{"formula": "GaN (gallium nitride)", "case": "interstitial H atom (H_i), charge 0, spin 1/2, about C3v symmetry, nucleus: N with 4 Ga at 1.94 to 1.96 Å, 2.43 Å from the atom with the most spin, mean of 3 alike", "xc": "r2SCAN on HSE06 geometries", "remark": "this charge is never the stable one; in a test radical the isotropic part was over 25% off the all-electron value", "¹⁴N Fermi contact hyperfine constant [MHz]": 10.6, "axial part b of the ¹⁴N hyperfine interaction (A∥ = a_iso + 2b) [MHz]": 2.59}